Sb_Ni in a-Ni55W45, arithmetic mean over sites
functional: DFT-r2SCAN
remark: not checked against measurements; a learned potential made the glass; only 2 sites gave a value; sites were chosen for an easy hop of the host's atom
solute–vacancy binding energy for an adjacent Ni vacancy (positive = attraction): 0.26 eV
migration barrier into a neighboring Ni vacancy: 0.75 eV